DFT results

[HSE06 on r2SCAN+rVV10 geometries] Pca21 ZrO2 with N replacing 1.56% of the anions and F replacing 1.56% of the anions, no external stress, supercell composition Zr32O62NF (remark: not checked against measurements): computed E_gap (counting any defect levels) = 5.17 eV
[HSE06 on r2SCAN+rVV10 geometries] perovskite CaTiO3 with 1 Zn for Ti and 2 Ta for Ti in 8 formula units, lowest arrangement found, stress-free, space group P1 (remark: not checked against measurements): computed E_gap = 3.33 eV
[HSE06 on r2SCAN+rVV10 geometries] Li and V co-doped wurtzite AlN (8.33% and 8.33% of cation sites, respectively), zero external stress, single Al40Li4V4N48 SQS cell, concerted ferroelectric switching via layered hexagonal geometry (remark: a structure wasn't relaxed in its final electronic state; a structure has almost no gap, so the k-mesh may be too coarse): computed E_gap (at the transition state) = 0.63 eV
[LDA] monoclinic (P21/c) Hf0.5Zr0.5O2 with Ag on 6.25% of the cation sites and compensating vacancies on 4.69% of the O sites, stress-free, one quasi-random Hf15Zr15Ag2O61 cell (remark: not checked against measurements): computed E_gap (counting any defect levels) = 2.24 eV
[HSE06] polar orthorhombic (Pca21) ZrO2 with Sr on 6.25% of the cation sites and W on 6.25% of the cation sites, stress-free, one quasi-random Zr28Sr2W2O64 cell (remark: not checked against measurements): computed E_gap (counting any defect levels) = 4.25 eV
[r²SCAN] barium-doped Hf0.5Zr0.5O2, antipolar orthorhombic phase (Pbca), 6.25% of cation sites doped, 3.12% of oxygen sites vacant as compensation, coherent with the (111) plane of the polar phase at 0% biaxial strain, in its own most stable orientation, one SQS supercell (Hf15Zr15Ba2O62) (remark: not checked against measurements): computed E_gap (counting any defect levels) = 4.39 eV
[LDA] parallel bilayer of CdI2-type ZnBr2 on GaSe in AbbA CaB stacking, stacking order: bottom → top, anions: uppercase, in-plane lattices: strained to match (remark: not checked against measurements): computed E_gap = 2.03 eV
[HSE06 on r2SCAN+rVV10 geometries] polar orthorhombic (Pca21) HfO2 with Gd on 6.25% of the cation sites and compensating vacancies on 1.56% of the O sites, (111)-oriented film at -2% epitaxial strain, biaxial, one Hf30Gd2O63 special quasirandom structure, uniform switching through the t-phase (remark: 4f levels left out): computed E_gap (at the transition state) = 5.31 eV
[HSE06] Ca and Nb co-doped wurtzite GaN (8.33% and 4.17% of cation sites, respectively), stress-free, Ga42Ca4Nb2N48 SQS supercell, one configuration (remark: this method missed its lab check): computed E_gap (counting any defect levels) = 2.84 eV
[HSE06 on r2SCAN+rVV10 geometries] (Bi, Sc) co-substituted perovskite CaTiO3 (4 Bi on Ca sites and 4 Sc on Ti sites per 8 formula units), one SQS realization, σ = 0, space group Cc (remark: not checked against measurements): computed E_gap = 3.91 eV
[HSE06 on r2SCAN+rVV10 geometries] lanthanum-doped HfO2, antipolar orthorhombic phase (Pbca), 12.5% of cation sites doped, 3.12% of oxygen sites vacant as compensation, coherent with the (111) plane of the polar phase at -2% biaxial strain, in its own most stable orientation, one SQS supercell (Hf28La4O62) (remark: not checked against measurements): computed E_gap (counting any defect levels) = 5.52 eV
[HSE06 on r2SCAN+rVV10 geometries] wurtzite AlN with Y on 8.33% of the cation sites, (0001) film at +3% biaxial strain, one quasi-random Al44Y4N48 cell, uniform polarization reversal through the layered hexagonal structure: computed E_gap (at the transition state) = 3.91 eV